First-principles data

## methyl-terminated OSG (SiCOH) with Me/Si = 1.0 (Si22C22O33H66 cell), reaction Si-CH3 + HBr → Si-Br + CH4 of one molecule with one Si-CH3 bond, one bond selected for low E_product, r = 1.85 Å, θ(Si–C–X) = 111°/111°/112°, nearest neighbors of attacked Si: 2 O and 2 C, of leaving C: 3 H and 1 Si
r2SCAN+rVV10 results
remark: not checked against measurements; the glass is a bond-switching model
ΔE(free molecule + empty glass → pre-reaction complex): -0.32 eV

## Zr2Al2O7 with an amorphous structure, reaction Zr-O + NH3 → Zr-NH2 + H-O of one molecule with one Zr-O bond, one bond, 2.03 Å, low-TS and low-product site, attacked Zr: 7 O, leaving O: 1 Al, 2 Zr, at 104° and 129° to the bond
r2SCAN+rVV10 results
remark: not checked against measurements; a learned potential made the glass; other bonds change too; the search is unsure in glasses with a metal
ΔE(free molecule + empty glass → pre-reaction complex): -0.33 eV

## B/P co-doped amorphous silica (3 B and 2 P per 14 Si, Si28B6P4O75 supercell), reaction Si-O + HCl → Si-Cl + H-O of one molecule with one Si-O bond, attack on the Si of one SiO4 unit, at a 1.6 Å bond selected for a low-lying product, leaving O attached to 1 B and 1 Si at an angle of 140°
r2SCAN+rVV10 results
remark: not checked against measurements; the glass is a bond-switching model
ΔE(free molecule + empty glass → pre-reaction complex): -0.42 eV

## GeS2 with an amorphous structure, reaction Ge-S + HBr → Ge-Br + H-S of one molecule with one Ge-S bond, at a typical Ge–S–Ge linkage of 98°, breaking bond 2.21 Å, target Ge bonded to 4 S, leaving S to 2 Ge
rev-vdW-DF2 on r2SCAN+rVV10 geometries results
remark: not checked against measurements; a learned potential made the glass
ΔE(free molecule + empty glass → pre-reaction complex): 0.35 eV

## amorphous Na2Si2O5, reaction Na-O + NH3 → Na-NH2 + H-O of one molecule with one Na-O bond, at one 2.24 Å bond picked as typical, with the attacked Na bonded to 5 O, and the leaving O to 1 Si and 3 Na at angles of 86°, 116° and 120° to the bond
rev-vdW-DF2 on r2SCAN+rVV10 geometries results
remark: not checked against measurements; a learned potential made the glass; other bonds change too; the search is unsure in glasses with a metal; includes a lasting rearrangement of the glass
ΔE(free molecule + empty glass → pre-reaction complex): 0.34 eV

## amorphous SiOCN with 11% H (modelled as Si40O40N18C10H14), reaction Si-O + HBr → Si-Br + H-O of one molecule with one Si-O bond, at one 1.67 Å bond picked for a low product, with the attacked Si bonded to 3 O and 1 C, and the leaving O to 2 Si at an angle of 153° to the bond
r2SCAN+rVV10 results
remark: not checked against measurements; the glass is a bond-switching model
ΔE(free molecule + empty glass → pre-reaction complex): -0.58 eV

## GeSe2 with an amorphous structure, reaction Ge-Se + HBr → Ge-Br + H-Se of one molecule with one Ge-Se bond, for one 2.39 Å Ge–Se bond chosen for its low-energy transition state, attacked Ge coordinated by 4 Se, leaving Se by 2 Ge, Ge–Se–Ge angle 103°
r2SCAN on r2SCAN+rVV10 geometries results
remark: not checked against measurements; a learned potential made the glass; counted from a lower form of the glass
ΔE(free molecule + empty glass → pre-reaction complex): -0.02 eV

## a-SiC:H (42 at.% H, Si40C44H60), reaction Si-H + CH3OH → Si-OCH3 + H2 of one molecule with one Si-H bond, single site chosen for low TS energy, bond length: 1.49 Å, attacked Si coordination: 1 H + 3 C, leaving H coordination: 1 Si
rev-vdW-DF2 on r2SCAN+rVV10 geometries results
remark: not checked against measurements; the glass is a bond-switching model
ΔE(free molecule + empty glass → pre-reaction complex): -0.36 eV